Simulation summary

Cr$_{2}$As in P4/nmm, tetragonal, (100) facet, 5.2 Å thick film
functional: DFT-PBEsol
remark: doubtful
computed energy gap: 0.00 eV

Mn$_{3}$Ge in R$\bar{3}$m, rhombohedral
functional: vdW-DF-C09
total magnetic moment per atom: 1.75 μB per atom
experimental value: Mn3Ge (D0_22, I4/mmm): saturation moment per atom = 0.23 μB (298 K, composition Mn3.4Ge)